Computed values

Q: What does r²SCAN + T-matrix and Boltzmann transport give for interstitial F in zinc-blende GaAs (space group F-43m) (charge -1, no free-carrier scattering, 1e20 defects/cm³) (remark: this method missed its lab check on dopants that give free carriers; the defect's scattering is probably a little low)?
A: The lattice thermal conductivity at room temperature with a boundary scattering length of 20 nm is 5.57 W m⁻¹ K⁻¹, the lattice thermal conductivity at room temperature with a boundary scattering length of 100 nm is 10.9 W m⁻¹ K⁻¹ and the lattice thermal conductivity at room temperature with a boundary scattering length of 1000 nm is 17.7 W m⁻¹ K⁻¹.

Task: estimate the r²SCAN-D4//ωB97X-D3(BJ) result for the reactant complex of the gas-phase protolysis NiCp2 + HCOOH → Ni(HCOO)Cp + CpH (triplet) (remark: not checked against measurements).
Answer: relative enthalpy at 298 K (vs. separated reactants) -19.5 kJ mol⁻¹

Q: What does r²SCAN+rVV10 give for an inhibitor layer of 1-hexene (bound by BuCHCH2 + H* → C6H13*) on a-SiO$_{2}$ with a surface OH coverage of 4.1 per nm² (1.45 nm² cell, 0.7 molecules per nm²) (remark: one patch of a glass that a learned potential made; the slab has a lower form; this layer may not form)?
A: The mean surface-adsorbate C-O bond length is 1.44 Å, the Bader charge of the largest adsorbed moiety of a molecule, averaged over the molecules is 0.62 e and the Δμ per cell vs. the uninhibited surface (positive for positive end outward) is 0.00 e Å.

Q: What does harmonic transition-state theory on optB88-vdW//rev-vdW-DF2 give for the reaction Ru(CH3C(O)CHC(CH2)O)(acac)(CO)2* → Ru(acac)(CO)2* + CH3C(O)CHC(CH2)O* on Ru(0001) precovered with 15.7 Si per nm² (1.59 nm² cell, acac: acetylacetonate) (remark: the same calculation in rev-vdW-DF2 missed its lab check on clean surfaces' barriers; the search may have missed a lower arrangement of the layer; the barrier may be far too high, as the top wasn't joined to the reactant; no saddle, as the path falls straight to the products; further bonds break past the saddle)?
A: The base-10 logarithm of the per-site reverse rate constant in s⁻¹ at 300 °C and unit coverages is -9.8.

Task: estimate the HSE06-D3(BJ)//r²SCAN+rVV10 result for the reaction Ni(acac)* + F* + Sn(acac)2(g) → Ni(acac)2* + SnF(acac)(g) at a top Ni atom (originally bonded to 5 F) on NiF$_{2}$(110) slab (1.20 nm² cell) (remark: not checked against measurements; crowded by its periodic images).
Answer: reaction energy of the ligand's uptake 0.42 eV

Q: What does CCSD(T)//ωB97X-D3(BJ) give for the gas-phase addition MoOF4 + SiH4 → Mo(SiH3)(OH)F4 (remark: not checked against measurements; its basis overbinds saddles with such heavy atoms, so the barrier is probably too low)?
A: The enthalpy of activation at 298 K (singlet pathway, from separated reactants) is 227.0 kJ mol⁻¹.

Task: estimate the r2SCAN result for a Ga atom (bonded to 5 O at 1.85 to 2.03 Å) in amorphous In-Ga-Zn oxide (In:Ga:Zn = 2:2:1) (defect-free, quenched sample 7) (remark: such values missed their lab check; a learned potential made the glass).
Answer: ⁷¹Ga quadrupole coupling constant (C_Q) 14.6 MHz and η (EFG) 0.45

Task: estimate the LDA result for vacancy-compensated Ca-doped Pca2₁ HfO$_{2}$, Ca on 3.12% of cation sites and vacancies on 1.56% of O sites ((111) film at -1% biaxial strain, one quasi-random Hf31CaO63 cell, uniform polarization reversal with the polar and spacer layers swapping roles) (remark: the same calculation in r2SCAN+rVV10 missed its lab check; real films switch at far lower fields).
Answer: theoretical intrinsic coercivity from the steepest slope of the polarization-reversal path, forward 13.9 MV/cm and intrinsic E$_{c}$ from the steepest slope of the path (backward) 12.4 MV/cm

Task: estimate the r2SCAN result for N occupying the oxygen site in amorphous 4:1:1 In-Ga-Zn oxide (charge 0, with N bonded to Ga at 1.97 Å, In at 2.15 Å, In at 2.25 Å, In at 2.55 Å) (remark: a learned potential made the glass).
Answer: net atomic charge of that N from Bader analysis -1.25 e

Q: What does PBEsol on rescaled r²SCAN geometries give for cleavage on the (0001) plane of SiC (space group P63mc) (4H polytype, cut between atomic planes 1.89 Å apart, with Si outermost on one side and C on the other) (remark: not checked against measurements; may depend on the slab's thickness)?
A: The work of cleavage into two relaxed (1×1) surfaces is 7.40 J m-2 and the unrelaxed work of separation (both surfaces combined) is 7.90 J m-2.

Task: estimate the LAK on r²SCAN geometries result for a Zn atom (bonded to 4 O; 3.67 Å from the defect) at an O vacancy (charge +2; the missing O was bonded to 2 In and 2 Zn; nearest metals Zn at 2.2 Å, In at 2.4 Å, In at 2.4 Å, Ga at 3.0 Å and Zn at 3.5 Å) in amorphous InGaZnO4 (remark: such values missed their lab check; a learned potential made the glass; includes a lasting rearrangement of the glass; the sign means little, as η is near 1).
Answer: ⁶⁷Zn quadrupole coupling constant (C_Q) 9.3 MHz

Q: What does HSE06 on r²SCAN geometries give for an O atom (bonded to 1 In and 3 Zn at 1.93 to 2.13 Å) in a-InGaZnO (In:Ga:Zn = 1:1:2) (defect-free, quenched sample 1) (remark: such values missed their lab check; a learned potential made the glass)?
A: The ¹⁷O quadrupolar coupling constant C_Q is -2.51 MHz.

Task: estimate the RPBE result for H at the coincidence interface of Ru(0001) with bcc Ta(110) (one solute atom per 0.76 nm², matched at 6:5 surface cells, rotated by 19.5°, Ta strained by 0.2% and -1.8%) (remark: not checked against measurements; an idealized interface, with no sites tried inside the Ta).
Answer: impurity segregation energy at the preferred site with respect to an interstitial position in bulk Ru (negative = exothermic) -0.54 eV

Task: estimate the r²SCAN+rVV10//rev-vdW-DF2 result for the reaction Mo(N(CH3)2)4(g) + 4 O2(g) → Mo(s) + 8 CO(g) + 12 H2(g) + 2 N2(g) (remark: this method missed its lab check, putting depositions too far uphill).
Answer: electronic reaction energy ΔE$_{r}$ -1.57 eV, Gibbs reaction energy at 200 °C, all gases at 1 bar each -15.34 eV, Gibbs reaction energy at 300 °C, all gases at 1 bar each -17.62 eV and Gibbs reaction energy at 400 °C, all gases at 1 bar each -19.93 eV

Task: estimate the r2SCAN result for Zn-Mo co-doped wurtzite AlN with 12.5% Zn and 4.17% Mo on the cation sites (stress-free, one quasi-random Al40Zn6Mo2N48 cell).
Answer: basal-plane static dielectric constant at fixed strain 9.34 and static relative permittivity ε$_{r}$ along c at constant strain 11.79

Q: What does rev-vdW-DF2 give for the band of the Ge-H stretch of GeH bonded to Ge and two Si (one mode per cell) at the reacting site after the step SnH4(g) → SnH3* + H* (at the two atoms of one dimer (bare Ge and bare Ge)) on Si(001)-(2×1) surface terminated with hydrogen except at the reaction site (2.4 nm² cell) (remark: not checked against measurements; the product may have lower forms)?
A: The integrated IR absorption intensity per cell, polarised along the surface normal is 22 km/mol.

Task: estimate the B3LYP-D4/C-PCM with 12 explicit outer waters result for the aqueous species Ru(OH)$_{3}$(H$_{2}$O)$_{3}$⁺ (octahedral, triplet).
Answer: mean bond length ⟨Ru–OH⟩ 1.931 Å, average Ru–OH₂ bond length 2.085 Å, average hydrogen-bond number ⟨N$_{HB}$⟩ (donor: solute, acceptor: outer waters) 8 and average number of hydrogen bonds accepted from outer-sphere water molecules 4

Task: estimate the r²SCAN+rVV10 result for the reaction Si-Si + NH3 → Si-NH2 + H-Si of one molecule with one Si-Si bond in x = 1.5 composition of a-SiOₓ modeled by Si$_{44}$O$_{66}$ (at the bond with the lowest transition state found) (remark: barely checked against measurements; the glass is a bond-switching model; probably about 0.2 eV too low, to judge by coupled cluster on molecules).
Answer: barrier to reaction from the molecule's energetically most favourable state beside the bond 1.19 eV

Task: estimate the ωB97M-V//ωB97X-D3(BJ) result for the gas-phase dissociative electron attachment e⁻ + WO2Et2 → W(O)Et2⁻ (rearranged) + O (remark: not checked against measurements).
Answer: minimum energy thermochemically required for the reaction at 0 K 5.21 eV

Q: What does ωB97M-V//ωB97X-D3(BJ) give for the gas-phase dissociation AlH(nBu)⁻ → AlH⁻ + nBu (remark: not checked against measurements)?
A: The ΔE$_{diss}$(0 K) is 2.62 eV.

Task: estimate the r²SCAN-D4//ωB97X-D3(BJ) result for gaseous W(OH)3⁻ (triplet, anion of: trihydroxotungsten) (remark: the singlet is spin-contaminated, so the true gap is probably about twice this).
Answer: ΔE$_{elec}$(singlet − triplet) 0.38 eV

Task: estimate the r²SCAN+rVV10 result for the short-circuited Ag/PbTiO$_{3}$/Ag heterostructure (tetragonal P4mm film, all layers (001)-oriented) (17 cation planes thick, ending in TiO2, fcc Ag strained to fit the film, abrupt single-domain model, planes counted from the interface that the polarization points away from) (remark: not checked against measurements; the electrode is strained by up to 5.0%).
Answer: out-of-plane polar displacement of cations relative to anions in cation layer 1 0.29 Å, out-of-plane polar displacement of cations relative to anions in cation layer 2 0.22 Å, out-of-plane polar displacement of cations relative to anions in cation layer 3 0.24 Å, out-of-plane polar displacement of cations relative to anions in cation layer 4 0.27 Å, out-of-plane polar displacement of cations relative to anions in cation layer 5 0.23 Å and out-of-plane polar displacement of cations relative to anions in cation layer 6 0.28 Å

Task: estimate the scalar-relativistic MP2 result for an isolated pair of neutral P and Hf atoms (lowest electronic state found, relative to the separate atoms) (remark: not checked against measurements; lacks spin-orbit coupling, which matters here).
Answer: two-body interaction energy at 1.8 Å separation -0.839 eV and two-body interaction energy at 2 Å separation -3.574 eV

Q: What does r²SCAN+rVV10 give for a C atom (bonded to 2 O and C, and to Rh of the surface) of intact adsorbed CF3COOH on clean (111) surface of rhodium (coverage 1.01 per nm²)?
A: The shortest C–O bond length is 1.32 Å, the longest C-O bond distance is 1.48 Å, the d_C-C is 1.54 Å, the length of the C-Rh bond to the substrate is 2.06 Å and the height h above the top non-H atom of the adsorbate-free slab is 2.0 Å.